First-principles data

According to GGA-PBEsol, tetragonal Mo2IrRh in P4/mmm, No. 123 has an atomic volume of 14.4 A^3/atom. According to r²SCAN, Sc2O2S in P-3m1 (-3% uniaxial strain along [0001]) has a lowest zone-center optical phonon frequency (negative if imaginary) of 204.4 cm⁻¹, a κl,avg (300 K) of 17.03 W/(m K), a 300 K lattice thermal conductivity (LTC) transverse to the c axis of 18.34 W/(m K), a c-axis component of the lattice thermal conductivity tensor at room temperature of 14.42 W/(m K) and a directionally averaged lattice thermal conductivity at room temperature without isotope scattering of 17.17 W/(m K). At the SevenNet-0+D3(BJ) (machine-learned potential) level, trigonal Sn3GeS2Se6 in P3m1, No. 156 (-1.2% uniaxial strain along [1-100]) (remark: without LO-TO splitting) shows an ω_max(Γ) of 279 cm⁻¹. According to PBEsol+DMFT, rhombohedral SnB2TiS6 in R-3, No. 148 has a long-time d-shell moment in the paramagnet (maximum over sites) of 0.067 μ_B and a largest instantaneous d-electron local moment of 1.436 μ_B. At the GGA-PBEsol level, tetragonal MnZn3Te4 in P-42m, No. 111 (+0.8% biaxial strain in the (110) plane) shows an atomic volume of 28.6 A^3/atom. At the HSE level, orthorhombic Cd3ZnTe3S in Pmm2, No. 25 (+2% uniaxial strain along [001]) shows an atomic volume of 31.1 A^3/atom. At the HSE level, monoclinic Ag4SiGeSe6 in Cm, No. 8 shows a computed band gap of 0.22 eV. According to r²SCAN, trigonal TiNb2CN2 in P3m1, No. 156 has a magnetic moment of 0.12 μB per atom. At the DD-PBE0 level, K2PtH4 in I4/mmm shows a computed smallest valence-to-conduction band gap at the same k-point of 5.247 eV. According to HSE, monoclinic ZnHf2In3 in P2/m, No. 10 has a near-Fermi-level density of states (DOS, window half-width ≈ 0.4 eV) of 0.313 states/eV per atom. At the r2SCAN+SOC level, TiMo2AlC2 in P63/mmc shows an enthalpy of formation of -0.56 eV/atom. According to HISS, Ba3TaNbO8 in R3m has a computed band gap of 6.88 eV. At the GGA-PBEsol level, orthorhombic magnesium aluminum oxide (MgAl2O4) in Imma, No. 74 shows a lowest zone-center optical phonon frequency (negative if imaginary) of 225.6 cm⁻¹, a κl,avg (300 K) of 43.36 W/(m K) and a directionally averaged lattice thermal conductivity at room temperature without isotope scattering of 44.10 W/(m K). Measurements on MgAl2O4 (spinel, Fd-3m) find a thermal conductivity of 0.15 W/(cm K) (single crystal, 298 K). At the HSE level, LaRhP in I41md shows an atomic volume of 20.3 A^3/atom. According to r2SCAN+rVV10, trigonal tin diiodide (SnI2) in P3m1, No. 156 (+1.12% shear strain between [0001] and [1-100]) has an average nearest-neighbor distance of 3.182 Å, a distance from iodine to the closest atom in its first coordination shell of 3.180 Å and a longest I–neighbour distance in the first coordination sphere of 3.188 Å. According to GGA-PBEsol, rhombohedral In4AlAsSb4 in R3m, No. 160 has an atomic volume of 32.2 A^3/atom. According to r²SCAN, monoclinic Ta5W in C2/m, No. 12 (remark: without LO-TO splitting) has an ω_max(Γ) of 170 cm⁻¹. According to DD-RSH-CAM, 2-MnP4 in P-1 (-2% biaxial strain in the (010) plane) (remark: doubtful: the k-points may have missed a band edge, or a crossing of bands) has a computed band gap of 1.88 eV. When unstrained MnP4 (monoclinic 8-layer (8L), C2/c) is measured, the band gap is 0.28 eV (single crystal, thermal gap, twice the resistivity activation energy, resistivity vs temperature). According to MACE-MPA-0 (machine-learned potential), rhombohedral K2Li2SrP2 in R-3m, No. 166 has an enthalpy of formation of -0.60 eV/atom. At the r2SCAN+D3(BJ) level, rhombohedral Mg5C in R-3m, No. 166 shows a ρ of 1.895 g/cc, an average nearest-neighbor distance of 2.672 Å, a lattice constant a of 3.287 Å, a c of 37.52 Å and an average distance from the Mg site to its first coordination shell of 3.057 Å. At the HSE level, rhombohedral Sr3VPO8 in R3m, No. 160 (at 5 GPa) shows a change in cell volume of -4.956 %. According to HSE, tetragonal Hf3NbPd2 in P4mm, No. 99 has a computed band gap of 0.00 eV. According to MS1, hexagonal TaIrAl in P-62m, No. 189 has a near-Fermi-level density of states (DOS, window half-width ≈ 0.2 eV) of 0.378 states/eV per atom. At the GGA-PBEsol level, monoclinic K2CdSiS3Te in Cm, No. 8 shows a lowest zone-center optical phonon frequency (negative if imaginary) of 41.95 cm⁻¹, an average high-frequency dielectric constant of 4.878 and a zero-frequency electronic refractive index (directional average) of 2.209. According to HSE, orthorhombic CN in Pnnm, No. 58 (+1% biaxial strain in the (010) plane) has a computed band gap of 5.21 eV. According to PET-OMAD-S (machine-learned potential), AgZrZn2 in Amm2 has an atomic volume of 16.5 A^3/atom. At the OFR2 level, tetragonal Cs5AuO2Te in P4/mmm, No. 123 shows an atomic volume of 37.6 A^3/atom. According to HSE, tetragonal Ba3Hf2O7 in I4/mmm, No. 139 (+1.5% biaxial strain in the (100) plane) has a computed smallest valence-to-conduction band gap at the same k-point of 5.299 eV. According to GGA-PBEsol, orthorhombic Ga3PAsSb in C222_1, No. 20 has a computed band gap of 0.54 eV. At the GGA-PBEsol level, tetragonal MgCdO2 in I-42d, No. 122 shows an atomic volume of 13.9 A^3/atom. At the r2SCAN+rVV10 level, rhombohedral SnSb2S2Te2 in R3m, No. 160 (+2.4% uniaxial strain along [1-100], other dimensions held) (remark: without LO-TO splitting) shows an ω_max(Γ) of 235 cm⁻¹. According to GGA-PBEsol, tetragonal Fr5CuO2Te in P4/mmm, No. 123 (-1% biaxial strain in the (110) plane) has a computed band gap of 0.31 eV.